Calculated properties

Compound; Case; Functional; Lattice thermal conductivity within one 100 nm grain (a) [W/(m K)]; Lattice thermal conductivity within one 100 nm grain (b) [W/(m K)]; Lattice thermal conductivity within one 100 nm grain (c) [W/(m K)]
orthorhombic epsilon-Ga2O3; 300 K; DFT-r2SCAN; 2.9; 2.4; 1.9